hafnium vanadium nitride HfV2N (space group P4/nmm) by MACE-MPA-0 (machine-learned potential) → lowest optical phonon at the zone centre (negative if imaginary) 91.35 cm⁻¹